According to hybrid DFT (HSE06), CoRuTa in P6₃/mmc, hexagonal (under an applied pressure of 3 GPa) has a calculated electronic band gap of 0.00 eV.

According to evGW0@r2SCAN, hexagonal close-packed argon (under an applied pressure of 8 GPa) has a calculated electronic band gap of 14.05 eV. Measurements on Ar (solid) at ambient pressure find a band gap of 14.2 eV (direct).

At the hybrid DFT (HSE06) level, SnAlCuSe₄ in I-4, tetragonal ((001) biaxial strain, ε = -2%) shows a calculated electronic band gap of 1.72 eV. When unstrained SnAlCuSe4 (tetragonal) is measured, the band gap is 1.9 eV.

According to DD-RSH-CAM, TlCsO₂ in R3m, rhombohedral has a calculated electronic band gap of 2.72 eV.

According to HSE12s, Co₂LaGeSi in I4mm, tetragonal has a calculated electronic band gap of 0.00 eV.

According to HISS+SOC, molybdic anhydride-II (uniaxially strained by +0.75% along [001]) has a calculated electronic band gap of 3.89 eV. In experiments on unstrained MoO3 (Pnma), the band gap is 2.9 eV (crystalline).

At the hybrid DFT (HSE06) level, ordered Ge₀.₅Si₂Sn₀.₅C₂ in I-4, tetragonal (uniaxially strained by +0.75% along [001]) shows a calculated electronic band gap of 1.74 eV.

According to PBEsol+DMFT, CuRh₂W in Fmmm, orthorhombic has a calculated electronic band gap of 0.00 eV.

According to SCAN, GaTlCu₂S₄ in I-4, tetragonal (remark: doubtful: the gap is so narrow that the bands may be crossed or inverted) has a calculated electronic band gap of 0.05 eV.

At the HISS level, tin(II) oxide in Pca2₁, orthorhombic (under an applied pressure of 6 GPa) shows a calculated electronic band gap of 2.04 eV. In experiments on SnO (P4/nmm) at ambient pressure, the band gap is 0.7 eV.

At the DFT-PBEsol level, ZnCu₂Ni in Fm-3m, cubic shows a calculated electronic band gap of 0.00 eV.

According to hybrid DFT (HSE06), ordered CdSe₀.₂₅Te₀.₇₅ in Pm, monoclinic ((001) biaxial strain, ε_∥ = -1.5%, ε_⊥ = 0) has a calculated electronic band gap of 1.36 eV.

According to hybrid DFT (HSE06), TlLaO₃ in P6₃/mmc, hexagonal has a calculated electronic band gap of 2.42 eV.

At the DFT (LDA) level, Sc4Au3In in R-3m (at 3 GPa) shows a calculated electronic band gap of 0.00 eV.

At the HSEsol level, AuCa₂O₂I in R-3m, rhombohedral shows a calculated electronic band gap of 2.97 eV.

At the vdW-DF-cx level, Ba4BiAsO8 in Cmmm (+1.5% uniaxial strain along [100], other dimensions held) shows a calculated electronic band gap of 1.63 eV.